Computed values

| compound | system | method | nuclear quadrupole coupling constant (NQCC) of gallium-69 [MHz] | EFG asymmetry parameter η | integrated spin magnetization in the atom's Voronoi volume [electrons] | integrated s spin density inside the atomic PAW sphere [electrons] | spin-up minus spin-down p occupation in the atom's PAW sphere [electrons] | d-orbital spin population in the atom's PAW sphere [electrons] |
|---|---|---|---|---|---|---|---|---|
| gallium(III) nitride | Ta dopant on a Ga site, charge +1, spin 1/2, about Cs symmetry, nucleus: Ga with 4 N at 1.94 to 1.98 Å, 3.28 Å from the atom with the most spin, mean of 2 alike | HSE06 | 11.8 | 0.14 | 0.007 | 0.002 | 0.003 | 0.001 |